Simulation summary

compound  space group  case  theory  remark  result
lanthanum iron silicide LaFe₂Si₂  I4/mmm  (100) face, 4.1 Å film  LDA  doubtful  surface energy 2.2 J/m²
RhAsI  P3m1  nanosheet, 1 layer  LDA  doubtful  work function 4.8 eV